First-principles data

At the r2SCAN level, Ga₃Zn₄PdBa₂ in P4̄m2 shows a spectral width of the hyperbolic regime of 0.00 eV and a mean ε2 over 800–2500 nm (interband only, no Drude term) of 35.
At the r2SCAN+rVV10 level, BiCa₂Ba₂SbN in I4mm shows a spectral width of the hyperbolic regime of 0.00 eV and a mean ε2 over 800–2500 nm (interband only, no Drude term) of 6.2.
According to r2SCAN, SnY₂Ge₂ in Cmmm has a spectral width of the hyperbolic regime of 0.00 eV and a mean ε2 over 800–2500 nm (interband only, no Drude term) of 32.
According to r2SCAN, Al₃C in R3̄m has a spectral width of the hyperbolic regime of 0.00 eV and a mean ε2 over 800–2500 nm (interband only, no Drude term) of 21.
According to r2SCAN, SnIn₂Au₄Sb in Fmmm has a spectral width of the hyperbolic regime of 0.00 eV and a mean ε2 over 800–2500 nm (interband only, no Drude term) of 38.
At the r2SCAN+rVV10 level, Ca2PdAl in R3m shows a spectral width of the hyperbolic regime of 0.00 eV and a mean ε2 over 800–2500 nm (interband only, no Drude term) of 18.
According to r2SCAN, Li6AuSn in R-3m has a spectral width of the hyperbolic regime of 0.20 eV and a mean ε2 over 800–2500 nm (interband only, no Drude term) of 19.
At the r2SCAN level, Zn₂CuNi₃ in P4/mmm shows a spectral width of the hyperbolic regime of 0.00 eV and a mean ε2 over 800–2500 nm (interband only, no Drude term) of 38.
At the r2SCAN level, Al₃Zn₈Ba₃ in Immm shows a spectral width of the hyperbolic regime of 0.00 eV and a mean ε2 over 800–2500 nm (interband only, no Drude term) of 40.
At the r2SCAN level, ordered V₂W₂.₅Mo₀.₅ in P4/mmm shows a spectral width of the hyperbolic regime of 0.00 eV and a mean ε2 over 800–2500 nm (interband only, no Drude term) of 32.
According to r2SCAN, Sn₆MgBa₂ in P3̄m1 has a spectral width of the hyperbolic regime of 0.00 eV and a mean ε2 over 800–2500 nm (interband only, no Drude term) of 35.
At the r2SCAN level, Sr2Pd5Zn5 in Pmmm shows a spectral width of the hyperbolic regime of 0.00 eV and a mean ε2 over 800–2500 nm (interband only, no Drude term) of 37.
According to r2SCAN, Ag₂PtMg₈ in C2/m has a spectral width of the hyperbolic regime of 0.00 eV and a mean ε2 over 800–2500 nm (interband only, no Drude term) of 40.
At the r2SCAN level, Ga₂Pt₂ScBa in P3̄m1 shows a spectral width of the hyperbolic regime of 0.22 eV and a mean ε2 over 800–2500 nm (interband only, no Drude term) of 24.
According to r2SCAN, Co3Ni2 in R-3m has a spectral width of the hyperbolic regime of 0.00 eV and a mean ε2 over 800–2500 nm (interband only, no Drude term) of 39.
According to r2SCAN, SrPtZn4 in P-6m2 has a spectral width of the hyperbolic regime of 0.00 eV and a mean ε2 over 800–2500 nm (interband only, no Drude term) of 39.
At the r2SCAN level, GaPd₄Mg₃ in I4/mmm shows a spectral width of the hyperbolic regime of 0.00 eV and a mean ε2 over 800–2500 nm (interband only, no Drude term) of 16.
According to r2SCAN, Pd₂RhCa₄ in R3̄m has a spectral width of the hyperbolic regime of 0.00 eV and a mean ε2 over 800–2500 nm (interband only, no Drude term) of 44.
According to r2SCAN, Pt₃Mg₅ in C2/m has a spectral width of the hyperbolic regime of 0.00 eV and a mean ε2 over 800–2500 nm (interband only, no Drude term) of 50.
At the r2SCAN level, Bi₂YSbO₈ in Cmmm shows a spectral width of the hyperbolic regime of 0.51 eV and a mean ε2 over 800–2500 nm (interband only, no Drude term) of 3.6.
At the r2SCAN level, CaPd3Sn in Cmcm shows a spectral width of the hyperbolic regime of 0.00 eV and a mean ε2 over 800–2500 nm (interband only, no Drude term) of 38.
According to r2SCAN, Al₈Ag₃Y₃ in Immm has a spectral width of the hyperbolic regime of 0.00 eV and a mean ε2 over 800–2500 nm (interband only, no Drude term) of 42.
At the r2SCAN level, Sn₂In₃NiCa₃ in P6̄2m shows a spectral width of the hyperbolic regime of 0.00 eV and a mean ε2 over 800–2500 nm (interband only, no Drude term) of 29.
At the r2SCAN level, Rh₃RuSc₄ in Pmmm shows a spectral width of the hyperbolic regime of 0.00 eV and a mean ε2 over 800–2500 nm (interband only, no Drude term) of 42.
At the r2SCAN level, Bi₂Pd₉Sb in P4/mmm shows a spectral width of the hyperbolic regime of 0.00 eV and a mean ε2 over 800–2500 nm (interband only, no Drude term) of 24.
At the r2SCAN level, Al₂Pd₇Ca₃ in R3̄m shows a spectral width of the hyperbolic regime of 0.00 eV and a mean ε2 over 800–2500 nm (interband only, no Drude term) of 45.
According to r2SCAN, Ga₃Ni₂Mg₃ in Cmcm has a spectral width of the hyperbolic regime of 0.00 eV and a mean ε2 over 800–2500 nm (interband only, no Drude term) of 45.
At the r2SCAN level, Pd₄YCaGe₂ in P6̄m2 shows a spectral width of the hyperbolic regime of 0.00 eV and a mean ε2 over 800–2500 nm (interband only, no Drude term) of 16.
According to r2SCAN, BaZn2Ga2 in I4/mmm has a spectral width of the hyperbolic regime of 0.00 eV and a mean ε2 over 800–2500 nm (interband only, no Drude term) of 25.
According to r2SCAN, MgGa4Al in C2/m has a spectral width of the hyperbolic regime of 0.00 eV and a mean ε2 over 800–2500 nm (interband only, no Drude term) of 73.
According to r2SCAN, Zr₆Hf₅Sc in Cmmm has a spectral width of the hyperbolic regime of 0.00 eV and a mean ε2 over 800–2500 nm (interband only, no Drude term) of 33.
At the r2SCAN level, AgPtSr₂ in P2₁/m shows a spectral width of the hyperbolic regime of 0.00 eV and a mean ε2 over 800–2500 nm (interband only, no Drude term) of 14.